Simulation summary

[LDA] NiSi (Pmmn, No. 59), substitutional Sb impurity at the Si site (SbSi), sublattice concentration 1/16: average DOS within approximately ±0.4 eV of the Fermi level = 0.348 states/eV per atom
[PBEsol] Ti₂PtNi₂, (100)-cut slab, ≈10-Å-thick layer, indices in the ordered crystal's lattice basis: lattice constant a = 2.916 Å, b lattice parameter = 6.724 Å, mean nearest-neighbour distance = 2.438 Å, thickness d from the bottommost to the topmost atom = 8.591 Å
[r2SCAN] Zr₃Ti₂Sb₃ (P6₃/mcm, No. 193), substitutional vanadium impurity at the Ti site, sublattice concentration 1/8: substitution energy = 0.9 eV
[PBEsol] Sr2Au4AgGa3 (C222), neutral Ag-on-Au antisite (site 1 of 3), 30-atom cell: average DOS within approximately ±0.4 eV of the Fermi level = 0.428 states/eV per atom